Simulation summary

| compound | system | functional | remark | nuclear quadrupole coupling constant C_Q of ¹⁷O [MHz] |
|---|---|---|---|---|
| amorphous InGaZnO4 quenched at 3 K/ps | O atom (bonded to 1 In, 2 Ga and 1 Zn; 2.99 Å from the defect) at an O vacancy holding one H (charge +1; as H on metal; the missing O was bonded to 3 Ga; nearest metals Ga at 1.6 Å, Ga at 2.1 Å, Ga at 2.7 Å, Ga at 2.8 Å and In at 3.3 Å) | LAK on r2SCAN geometries | such values missed their lab check; a learned potential made the glass; includes a lasting rearrangement of the glass | -2.28 |